Calculated properties

formula & space group & system & method & remark & result \\
\hline
Pt2CoSc3 & P4/mmm & under 4 GPa pressure & r²SCAN-L & doubtful & largest spin moment on one atom 1.137 μB \\
Ni7Al & P2/m & - & GGA-PBEsol & - & volume 10.7 Å³ per atom \\